Computed values

With r2SCAN+U, we obtain for triclinic Tl₂Mn(H₂P₂O₇)₂·2H₂O [P1̄, triclinic] a nearest neighbours (H–O) of 0.98 Å, a nearest neighbours (P–O) of 1.50 Å, a nearest neighbours (Mn–O) of 2.15 Å and a nearest neighbours (Tl–O) of 2.83 Å.

Calculations on triclinic GaAuBrCl₃ [P1, triclinic] with r2SCAN+rVV10 yield a nearest neighbours (Ga–Cl) of 2.15 Å, a nearest neighbours (Au–Cl) of 2.32 Å and a nearest neighbours (Ga–Br) of 2.41 Å.

Calculations on tetragonal AlLiGeS₄ [I4̄, tetragonal] with r2SCAN meta-GGA yield a nearest neighbours (Ge–S) of 2.23 Å, a nearest neighbours (Al–S) of 2.26 Å and a nearest neighbours (Li–S) of 2.47 Å.

With r2SCAN meta-GGA, we obtain for Na2Cu2(P2O7)F2 [C2/c] a nearest neighbours (P–O) of 1.49 Å, a nearest neighbours (Cu–F) of 1.88 Å and a nearest neighbours (Na–F) of 2.25 Å.

With r2SCAN meta-GGA, we obtain for monoclinic calcium neptunium nitride Ca₅NpN₅ [C2/m, monoclinic] a nearest neighbours (Np–N) of 2.13 Å and a nearest neighbours (Ca–N) of 2.41 Å.

With r2SCAN meta-GGA, we obtain for cubic intermetallic Rh₂AgSn [Fm3̄m, cubic] a nearest neighbours (Rh–Ag) of 2.74 Å and a nearest neighbours (Rh–Sn) of 2.74 Å.

Calculations on monoclinic thallium manganese indium chloride TlMn₂In₂Cl₇ [C2/m, monoclinic] with r2SCAN+U+rVV10 yield a nearest neighbours (Mn–Cl) of 2.48 Å, a nearest neighbours (In–Cl) of 3.06 Å and a nearest neighbours (Tl–Cl) of 3.48 Å.

Calculations on tetragonal SrCoCmO₄ [I4mm, tetragonal] with r2SCAN+U yield a nearest neighbours (Co–O) of 1.89 Å, a nearest neighbours (Cm–O) of 2.35 Å and a nearest neighbours (Sr–O) of 2.41 Å.

Calculations on orthorhombic lanthanum copper oxide La₃CuO [Pnma, orthorhombic] with r2SCAN meta-GGA yield a nearest neighbours (La–O) of 2.58 Å and a nearest neighbours (La–Cu) of 2.96 Å.

Calculations on cubic francium potassium scandium chloride Fr₂KScCl₆ [Fm3̄m, cubic] with r2SCAN+rVV10 yield a nearest neighbours (Sc–Cl) of 2.48 Å, a nearest neighbours (K–Cl) of 2.95 Å and a nearest neighbours (Fr–Cl) of 3.84 Å.

Calculations on Ti3NbZn [C2/m] with r2SCAN meta-GGA yield a nearest neighbours (Zn–Zn) of 2.55 Å, a nearest neighbours (Ti–Zn) of 2.68 Å and a nearest neighbours (Nb–Nb) of 2.72 Å.

Calculations on rhombohedral intermetallic CaCu₅In [R3̄m, rhombohedral] with r2SCAN meta-GGA yield a nearest neighbours (Cu–Cu) of 2.48 Å, a nearest neighbours (Cu–In) of 2.63 Å and a nearest neighbours (Ca–Cu) of 2.88 Å.

Calculations on monoclinic MoScO₄Br [C2/m, monoclinic] with r2SCAN meta-GGA yield a nearest neighbours (Mo–O) of 1.76 Å, a nearest neighbours (Sc–O) of 2.07 Å and a nearest neighbours (Sc–Br) of 2.69 Å.

With r2SCAN meta-GGA, we obtain for orthorhombic intermetallic Ca₆Pd₂In [Immm, orthorhombic] a nearest neighbours (Pd–Pd) of 2.84 Å, a nearest neighbours (Ca–Pd) of 2.93 Å, a nearest neighbours (Pd–In) of 3.13 Å and a nearest neighbours (Ca–In) of 3.29 Å.

Calculations on hexagonal PI₃ [P6₃, hexagonal] with r2SCAN+rVV10 yield a nearest neighbours (P–I) of 2.48 Å.

Calculations on C18H17N3O [P21/m] with r2SCAN+rVV10 yield a nearest neighbours (H–N) of 1.02 Å, a nearest neighbours (C–H) of 1.08 Å, a nearest neighbours (C–O) of 1.24 Å and a nearest neighbours (C–N) of 1.33 Å.